First-principles data

Within rev-vdW-DF2, the reaction Rh(CH2CHCH2)(CO)2* → Rh(CH2CHCH2)(CO)* + CO* on Rh(111) precovered with 6.0 NH per nm² (1.01 nm² cell) (remark: the layer rearranges into a higher form than its reference, and a lower one may exist) is found to have a d_TS(Rh-C), breaking bond of 2.64 Å, an imaginary frequency of the transition state (magnitude, rigid slab) of 216 1/cm, a net Bader charge on the adsorbate in the activated complex of -0.39 e and a ZPVE correction to the forward barrier height of -0.02 eV.